Calculated properties

[r2SCAN+rVV10] Ba₃F₂Te₂ in C2/m, monoclinic: shear modulus = 17.2 GPa, tensile modulus = 45.0 GPa, negative ratio of transverse to axial strain = 0.31, volumetric mass density = 5.38 g/cm^3, bulk modulus = 38.1 GPa, universal anisotropy index A^U = 1.7